{"compound": "Si0.5Ge0.5(100)(2×1) at 1 ML H coverage (one H on each dimer atom)", "system": "reaction MoCl5 → MoCl5* (in which the surface's Si-Ge bond parts), lateral cell area 1.22 nm², under 10 Pa of gas", "method": "transition-state theory on rev-vdW-DF2//r²SCAN+rVV10", "remark": "this method missed its lab check on sticking probabilities; a structure isn't fully relaxed; one random arrangement of the alloy; other bonds change too; with estimated vibrations", "log10 of the surface reaction rate constant relative to the adsorbed state, k in s⁻¹, T = 250 °C": 3.3}
{"compound": "bare Cu(111) surface", "system": "reaction Ru(EtCp)2 → Ru(EtCp)* + EtCp* (Ru(EtCp)2 = bis(ethylcyclopentadienyl)ruthenium) at a full inhibitor layer of butanoic acid (bound by nPrCOOH → C4H7O2* + ½ H2; 6.1 per nm²), lateral cell area 1.48 nm², under 10 Pa of gas", "method": "transition-state theory on optB88-vdW//r²SCAN+rVV10", "remark": "not checked against measurements; a surface atom is drawn up, over an unknown barrier; from a constrained structure, not a true saddle; the inhibitors move aside, over an unknown barrier; with estimated vibrations", "log10 of the surface reaction rate constant relative to the adsorbed state, k in s⁻¹, T = 250 °C": -22.9}
{"compound": "bare amorphous HfO2", "system": "reaction [C2H6N]* + Ru(tmm)(CO)3 → [C2H6N]Ru(tmm)(CO)2* + CO (Ru(tmm)(CO)3 = tricarbonyl(trimethylenemethane)ruthenium) at a full inhibitor layer of (dimethylamino)trimethylsilane (bound by SiMe3(NMe2) → SiC3H9* + C2H6N*; 0.8 per nm²), 1.19 nm² cell, gas at 10 Pa", "method": "transition-state theory on HSE06-D3(BJ)//r²SCAN+rVV10", "remark": "not checked against measurements; an unconfirmed saddle; one patch of a glass that a learned potential made; with estimated vibrations", "log10 of the surface reaction rate constant relative to the adsorbed state, k in s⁻¹, T = 250 °C": -9.8}
{"compound": "bare TiN(100)", "system": "reaction RuCpEt(CO)2 → Ru(C5H5)Et(CO)* + CO* (RuCpEt(CO)2 = dicarbonyl(cyclopentadienyl)(ethyl)ruthenium) at a full inhibitor layer of acetic acid (bound by AcOH → C2H3O2* + ½ H2; 5.6 per nm²), less one molecule per cell,, 1.78 nm² cell, gas at 10 Pa", "method": "transition-state theory on rev-vdW-DF2//r²SCAN+rVV10", "remark": "not checked against measurements; with estimated vibrations", "log10 of the surface reaction rate constant relative to the adsorbed state, k in s⁻¹, T = 250 °C": -5.9}
{"compound": "bare W(110)", "system": "reaction Mo(PhEt)2 → C16H19Mo* + H* (by C-H scission; Mo(PhEt)2 = bis(ethylbenzene)molybdenum) at a full inhibitor layer of aniline (bound by aniline → C6H6N* + ½ H2; 2.7 per nm²), less one molecule per cell,, 1.48 nm² cell, gas at 10 Pa", "method": "transition-state theory on rev-vdW-DF2//r²SCAN+rVV10", "remark": "not checked against measurements; crowded by its periodic images; with estimated vibrations", "log10 of the surface reaction rate constant relative to the adsorbed state, k in s⁻¹, T = 250 °C": 11.7}
{"compound": "methylated amorphous SiO2 (a model of SiOCH), with 2.8 Si-CH3 and 1.4 OH per nm²", "system": "reaction O-[C3H9Si]* + Si(OH)(OtBu)3 → O-Si(OtBu)3* + [C3H9Si]OH (Si(OH)(OtBu)3 = tris(tert-butoxy)(hydroxy)silane) at a full inhibitor layer of (dimethylamino)trimethylsilane (bound by SiMe3(NMe2) + H* → SiC3H9* + C2H7N; 0.7 per nm²), 1.45 nm² cell, gas at 10 Pa", "method": "transition-state theory on ωB97M-V//r²SCAN+rVV10", "remark": "not checked against measurements; a higher saddle may lie on the way; from a constrained structure, not a true saddle; one patch of a glass that a learned potential made; the slab may have a lower form; with estimated vibrations", "log10 of the surface reaction rate constant relative to the adsorbed state, k in s⁻¹, T = 250 °C": -18.3}
{"compound": "bare Mo(110) surface", "system": "reaction [C8H18O3P]* + MoO2Cl2 → Cl* + [C8H18O3P]MoO2Cl* at a full inhibitor layer of octylphosphonic acid (bound by OctPO3H2 → PC8H18O3* + ½ H2; 5.9 per nm²), lateral cell area 1.54 nm², under 10 Pa of gas", "method": "transition-state theory on rev-vdW-DF2//r²SCAN+rVV10", "remark": "not checked against measurements; a structure isn't fully relaxed; from a constrained structure, not a true saddle; its electronic state is in doubt; with estimated vibrations", "log10 of the surface reaction rate constant relative to the adsorbed state, k in s⁻¹, T = 400 °C": -25.1}
{"compound": "native oxide of Co metal (wurtzite CoO(0001) model, 5.7 bridging OH groups per nm²)", "system": "reaction MoO2Cl2 → MoO2Cl* + Cl* at a full inhibitor layer of aniline (bound by aniline + OH* → C6H6N* + H2O; 3.6 per nm²), lateral cell area 1.40 nm², under 10 Pa of gas", "method": "transition-state theory on rev-vdW-DF2//r²SCAN+rVV10", "remark": "not checked against measurements; a higher saddle may lie on the way; from a constrained structure, not a true saddle; this method nearly closes the oxide's gap; with estimated vibrations", "log10 of the surface reaction rate constant relative to the adsorbed state, k in s⁻¹, T = 400 °C": 11.2}